formula	case	theory	remark	distance from the Os centre to the nearest ligand C atom [Å]	largest Os–C separation between centre and ligand [Å]
gaseous OsCp⁻	triplet, anion of: (cyclopentadienyl)osmium	ωB97X-D3(BJ)	a ground state's spin is unsure	2.112	2.183